[r²SCAN+rVV10] amorphous WO3, OH coverage 4.1 nm⁻² (native WOx model), reaction C2H5O* + H* → EtOH at a full inhibitor layer of ethanol (bound by EtOH + OH* → C2H5O* + H2O; 3.4 per nm²), 1.46 nm² supercell (remark: may be too low, as electrons probably enter the slab's coarsely sampled conduction band; one patch of a glass that a learned potential made): d_TS(H–O) of the bond formed in the reaction = 1.17 angstrom, O–H separation at the saddle point for the bond that breaks = 1.28 angstrom, O–W separation at the saddle point for the bond that breaks = 2.05 angstrom, lower bound for the imaginary normal-mode frequency of the first-order saddle point = 696 cm⁻¹, zero-point energy correction to the activation energy = -0.12 eV
[r²SCAN+rVV10] β-Si3N4(0001) with 6.0 NH2 and 6.0 NH per nm², reaction N-H* + Hf(OMe)4 → N-Hf(OMe)3* + MeOH (first ligand exchange), 1.50 nm² cell: transition-state interatomic distance of the H–O bond made in the reaction = 1.16 angstrom, transition-state interatomic distance of the Hf–N bond made in the reaction = 2.19 angstrom, R(N-H) in the transition-state geometry, bond broken = 1.36 angstrom, R(Hf-O) in the transition-state geometry, bond broken = 2.28 angstrom, lower bound on the size of the imaginary frequency along the reaction coordinate at the TS = 767 cm⁻¹
[r²SCAN+rVV10] amorphous Al2O3 surface with an OH density of 7.2 nm⁻², reaction C2H5S* → C2H4 + S* + H* at a full inhibitor layer of ethanethiol (bound by EtSH + OH* → C2H5S* + H2O; 4.5 per nm²), 1.11 nm² supercell (remark: one patch of a glass that a learned potential made; the slab has a lower form): d_TS(H–O) of the bond formed in the reaction = 1.29 angstrom, S–C separation at the saddle point for the bond that breaks = 2.69 angstrom, C–H separation at the saddle point for the bond that breaks = 1.37 angstrom, lower bound for the imaginary normal-mode frequency of the first-order saddle point = 1014 cm⁻¹
[r²SCAN+rVV10] Cu2O(100) model of the Cu native oxide, with 5.6 bridging OH sites per nm², reaction Ru(EtCp)2 → C14H17Ru* + H* (by C-H scission, and then H2O leaves to the gas, taking the surface's OH with it; Ru(EtCp)2 = bis(ethylcyclopentadienyl)ruthenium), 1.43 nm² supercell: d_TS(H–O) of the bond formed in the reaction = 1.30 angstrom, d_TS(C–Cu) of the bond formed in the reaction = 1.96 angstrom, C–H separation at the saddle point for the bond that breaks = 1.35 angstrom, lower bound for the imaginary normal-mode frequency of the first-order saddle point = 996 cm⁻¹, zero-point energy correction to the transition-state energy relative to the separated reactants = -0.17 eV
[r²SCAN+rVV10] amorphous SiO2 with 4.1 OH per nm², reaction C2H5O* + H2O → EtOH + OH* at a full inhibitor layer of ethanol (bound by EtOH + OH* → C2H5O* + H2O; 3.4 per nm²), 1.45 nm² cell (remark: one patch of a glass that a learned potential made; the slab has a lower form): d_TS(H–O) of the bond formed in the reaction = 1.12 angstrom, d_TS(O–Si) of the bond formed in the reaction = 1.84 angstrom, O–H separation at the saddle point for the bond that breaks = 1.32 angstrom, O–Si separation at the saddle point for the bond that breaks = 1.79 angstrom, lower bound for the imaginary normal-mode frequency of the first-order saddle point = 802 cm⁻¹, zero-point energy correction to the transition-state energy relative to the separated reactants = 0.01 eV
[r²SCAN+rVV10] amorphous HfO2 surface with an OH density of 6.7 nm⁻², reaction C11H19O2* + H* → Hthd at a full inhibitor layer of 2,2,6,6-tetramethyl-3,5-heptanedione (enol) (bound by Hthd + OH* → C11H19O2* + H2O; 1.7 per nm²), 1.19 nm² supercell (remark: one patch of a glass that a learned potential made): d_TS(H–O) of the bond formed in the reaction = 1.07 angstrom, O–H separation at the saddle point for the bond that breaks = 1.51 angstrom, O-Hf interatomic distance at the TS geometry (shorter of two bonds broken in the reaction) = 2.29 angstrom, oxygen–hafnium distance in the transition state for the longer of the two such bonds broken in the reaction = 2.50 angstrom, lower bound for the imaginary normal-mode frequency of the first-order saddle point = 616 cm⁻¹, zero-point energy correction to the activation energy = -0.08 eV
[r²SCAN+rVV10] amorphous TiO2 surface with an OH density of 4.1 nm⁻², reaction EtOH → OEt* + H* (by O-H scission; EtOH = ethanol), 1.46 nm² supercell (remark: one patch of a glass that a learned potential made; the saddle may be that of another motion): d_TS(H–O) of the bond formed in the reaction = 0.97 angstrom, d_TS(O–Ti) of the bond formed in the reaction = 1.77 angstrom, O–H separation at the saddle point for the bond that breaks = 4.71 angstrom, lower bound for the imaginary normal-mode frequency of the first-order saddle point = 145 cm⁻¹
[r²SCAN+rVV10] TiN(111) + 1 ML O (next-layer N sites) + 1/3 ML H (on O), reaction O-H* + MoOF4 → O-MoF4(OH)*, 0.93 nm² supercell: d_TS(H–O) of the bond formed in the reaction = 1.22 angstrom, d_TS(Mo–O) of the bond formed in the reaction = 2.31 angstrom, O–H separation at the saddle point for the bond that breaks = 1.17 angstrom, lower bound for the imaginary normal-mode frequency of the first-order saddle point = 777 cm⁻¹